Computed values

| formula | space group | theory | atomic volume [Å^3/atom] |
|---|---|---|---|
| Ti8Rh7Al15 | #44 | r²SCAN | 15.0 |